{"compound": "Au/Mo(100) (single adatom)", "method": "DFT (PBEsol)", "distance to the nearest Mo atom (at its lowest site) [Å]": 2.74, "height above the clean surface's outermost atom (at its lowest site) [Å]": 1.67, "Bader charge (at its lowest site) [e]": -0.69, "magnitude of its Hirshfeld spin moment (at its lowest site) [μB]": 0.00}